DFT results

## orthorhombic Ta<sub>2</sub>CN (space group #51), nitrogen-site hydrogen (H<sub>N</sub>), 1 in every 8 substituted
MACE-MPA-0 (machine-learned potential) results
substitutional energy: 2.37 eV

## orthorhombic Zr<sub>2</sub>CN (space group #47), nitrogen-site boron (B<sub>N</sub>), +3% (100) biaxial strain ({110} of the parent cubic lattice), 1 out of 8 replaced
DFT (r2SCAN) results
substitutional energy: 2.50 eV